First-principles data

| Compound | Theory | Result |
|---|---|---|
| δ-NbN(100) on a hexagonal CuScO2(10-10) substrate | r2SCAN+rVV10 | closest atomic contact across the interface 2.06 Å; interface dipole (ID) -0.620 eV |
| tetragonal CoPt(001) on a perovskite NdScO3(100) substrate | r2SCAN+rVV10 | closest atomic contact across the interface 1.91 Å; interface dipole (ID) 1.11 eV |
| Fm-3m K2Te(111) on Fd-3m Si(111) | r2SCAN+rVV10 | closest atomic contact across the interface 2.59 Å |
| fcc Pt(111) on a foordite SnNb2O6(100) substrate | r2SCAN+rVV10 | closest atomic contact across the interface 2.62 Å; interface dipole (ID) 1.37 eV |
| I4/mmm TiAl3(101) on Fm-3m BaSe(100) | r2SCAN+rVV10 | closest atomic contact across the interface 2.52 Å; interface dipole (ID) 1.58 eV |
| tetragonal CoPt(101) on a cubic SiC2N4(111) substrate | r2SCAN+rVV10 | closest atomic contact across the interface 1.99 Å |
| cubic GaSb(110) on a cuprite Cu2O(110) substrate, lattice match 2 | r2SCAN+rVV10 | closest atomic contact across the interface 1.95 Å |
| fcc Ag(111) on a rhombohedral NaErS2(0001) substrate | r2SCAN+rVV10 | closest atomic contact across the interface 2.85 Å; interface dipole (ID) 1.61 eV |
| TiSi2(010) [Cmcm] on an orthorhombic ScAlO3(001) substrate | r2SCAN+rVV10 | closest atomic contact across the interface 1.93 Å; interface dipole (ID) -0.422 eV |
| WC-type MoP(10-10) on a rhombohedral LaCuO2(01-12) substrate | r2SCAN+rVV10 | closest atomic contact across the interface 1.58 Å; interface dipole (ID) 0.848 eV |
| orthorhombic IrSi(010) on an orthorhombic BaPdS2(110) substrate | r2SCAN+rVV10 | closest atomic contact across the interface 2.19 Å; interface dipole (ID) 2.16 eV |
| C15 ScNi2(100) on a tetragonal HfO2(100) substrate, lattice match 3 | r2SCAN+rVV10 | closest atomic contact across the interface 2.06 Å; interface dipole (ID) 0.661 eV |
| Fm-3m Ag(110) on C2/m Sc2Si2O7(010) | r2SCAN+rVV10 | closest atomic contact across the interface 2.34 Å; interface dipole (ID) 0.818 eV |
| monoclinic Cu2GeS3(010) on a cubic C(110) substrate | r2SCAN+rVV10 | closest atomic contact across the interface 1.85 Å |
| orthorhombic Au2O3(010) on a rhombohedral InF3(01-12) substrate | r2SCAN+rVV10 | closest atomic contact across the interface 2.01 Å; interface dipole (ID) -0.597 eV |
| Fm-3m InTe(100) on P-4m2 AlInP2(100) [zincblende (110)] | r2SCAN+rVV10 | closest atomic contact across the interface 2.51 Å; interface dipole (ID) -0.419 eV |
| cubic ZnSe(110) on a cubic Sc4C3(110) substrate | r2SCAN+rVV10 | closest atomic contact across the interface 1.97 Å |
| tetragonal NbPd3(101) on a trigonal CaMg2As2(0001) substrate | r2SCAN+rVV10 | closest atomic contact across the interface 2.56 Å; interface dipole (ID) 1.81 eV |
| marcasite-type CuSe2(001) on a cuprite Cu2O(111) substrate, lattice match 2 | r2SCAN+rVV10 | closest atomic contact across the interface 2.25 Å; interface dipole (ID) 0.552 eV |
| Pm-3m Na3OCl(100) on Fd-3m Si(100), fit 2 | r2SCAN+rVV10 | closest atomic contact across the interface 1.65 Å; interface dipole (ID) -3.19 eV |
| AlB2-type YSi2(11-20) on a tetragonal CdAs2(100) substrate | r2SCAN+rVV10 | closest atomic contact across the interface 2.38 Å; interface dipole (ID) -0.519 eV |
| 1T'-MoTe2(001) on a zircon-type CaCrO4(100) substrate | r2SCAN+rVV10 | closest atomic contact across the interface 3.23 Å; interface dipole (ID) -0.599 eV |
| fcc Cu(100) on an orthorhombic GdAlO3(100) substrate | r2SCAN+rVV10 | closest atomic contact across the interface 2.00 Å; interface dipole (ID) 0.719 eV |
| cubic ScAl3(100) on a tetragonal AgIn5Se8(001) substrate | r2SCAN+rVV10 | closest atomic contact across the interface 2.44 Å; interface dipole (ID) -0.734 eV |